First-principles data

α-cristobalite SiO$_{2}$(101) with a single-silanol density of 4.9 nm⁻², reaction O-Si(OEt)3* + H → O-Si(OEt)2(OCHMe)* + H2 (hydrogen abstraction by a radical; following O-H* + Si(OEt)4 → O-Si(OEt)3* + EtOH; the grafted Si is bonded to one O of the surface), cell area 1.63 nm² | RPBE//r²SCAN+rVV10 (remark: not checked against measurements; no other adsorption site was searched) | adsorption energy before reaction (negative if bound) 0.06 eV
hydrogen-passivated Si(100)-2×1 surface with one hydrogen atom on each dimer atom, etch step (*Si)2(*SiH)CH + HCl(g) → (*Si)2CH2 + *SiHCl (HCl breaking the C-Si dimer bond; C in place of the reacting Si atom), cell area 1.18 nm² | HSE06-D3(BJ)//r²SCAN+rVV10 (remark: not checked against measurements) | adsorption energy before reaction (negative if bound) -0.28 eV | reaction energy (from the separated reactants to the product) -1.88 eV